{"formula": "amorphous Ge47Se28Te25", "xc": "r2SCAN+rVV10", "remark": "a learned potential made the glass", "harmonic heat capacity at 500 K [J/g·K]": 0.279, "harmonic heat capacity at 600 K [J/g·K]": 0.280}
{"formula": "a-Al–Y–O (21.2 at.% Al, 18.8 at.% Y and 60 at.% O)", "xc": "r2SCAN+rVV10", "remark": "a learned potential made the glass", "harmonic heat capacity at 100 K [J/g·K]": 0.205, "harmonic heat capacity at 150 K [J/g·K]": 0.327, "harmonic heat capacity at 200 K [J/g·K]": 0.425, "harmonic heat capacity at 250 K [J/g·K]": 0.501, "harmonic heat capacity at 300 K [J/g·K]": 0.558, "harmonic heat capacity at 400 K [J/g·K]": 0.634}
{"formula": "amorphous Hf78La22 oxynitride with 44% N", "xc": "r2SCAN+rVV10", "remark": "a learned potential made the glass", "harmonic heat capacity at 100 K [J/g·K]": 0.120, "harmonic heat capacity at 150 K [J/g·K]": 0.169, "harmonic heat capacity at 200 K [J/g·K]": 0.207, "harmonic heat capacity at 250 K [J/g·K]": 0.235, "harmonic heat capacity at 300 K [J/g·K]": 0.256, "harmonic heat capacity at 400 K [J/g·K]": 0.282}
{"formula": "a-GeSbSeS (atomic ratio Ge:Sb:Se:S = 7:30:56:7)", "xc": "r2SCAN+rVV10", "remark": "a learned potential made the glass", "harmonic heat capacity at 100 K [J/g·K]": 0.206, "harmonic heat capacity at 150 K [J/g·K]": 0.241, "harmonic heat capacity at 200 K [J/g·K]": 0.257, "harmonic heat capacity at 250 K [J/g·K]": 0.266, "harmonic heat capacity at 300 K [J/g·K]": 0.271, "harmonic heat capacity at 400 K [J/g·K]": 0.276}
{"formula": "amorphous Ge23Sb22In6Se49", "xc": "r2SCAN+rVV10", "remark": "a learned potential made the glass", "harmonic heat capacity at 100 K [J/g·K]": 0.207, "harmonic heat capacity at 150 K [J/g·K]": 0.241, "harmonic heat capacity at 200 K [J/g·K]": 0.256, "harmonic heat capacity at 250 K [J/g·K]": 0.264, "harmonic heat capacity at 300 K [J/g·K]": 0.269, "harmonic heat capacity at 400 K [J/g·K]": 0.274}
{"formula": "a-Si–Ba–O (32.2 at.% Si, 1.7 at.% Ba and 66.1 at.% O)", "xc": "r2SCAN+rVV10", "remark": "a learned potential made the glass", "harmonic heat capacity at 100 K [J/g·K]": 0.246, "harmonic heat capacity at 150 K [J/g·K]": 0.384, "harmonic heat capacity at 200 K [J/g·K]": 0.499, "harmonic heat capacity at 250 K [J/g·K]": 0.597, "harmonic heat capacity at 300 K [J/g·K]": 0.679, "harmonic heat capacity at 400 K [J/g·K]": 0.806}
{"formula": "amorphous NiP alloy (atomic ratio Ni:P = 82:18)", "xc": "r²SCAN", "remark": "a learned potential made the glass", "harmonic heat capacity at 100 K [J/g·K]": 0.240, "harmonic heat capacity at 150 K [J/g·K]": 0.327, "harmonic heat capacity at 200 K [J/g·K]": 0.375, "harmonic heat capacity at 250 K [J/g·K]": 0.403, "harmonic heat capacity at 300 K [J/g·K]": 0.420, "harmonic heat capacity at 400 K [J/g·K]": 0.438}
{"formula": "amorphous Hf71Ta12Al10Zr7 oxide", "xc": "r2SCAN+rVV10", "remark": "a learned potential made the glass", "harmonic heat capacity at 100 K [J/g·K]": 0.121, "harmonic heat capacity at 150 K [J/g·K]": 0.182, "harmonic heat capacity at 200 K [J/g·K]": 0.231, "harmonic heat capacity at 250 K [J/g·K]": 0.267, "harmonic heat capacity at 300 K [J/g·K]": 0.295, "harmonic heat capacity at 400 K [J/g·K]": 0.330}